First-principles data

| compound | symmetry | method | net magnetic moment μ [μ_B/atom] |
|---|---|---|---|
| Sr3CoO5 | I4/mcm, no. 140 | r2SCAN+U | 0.00 |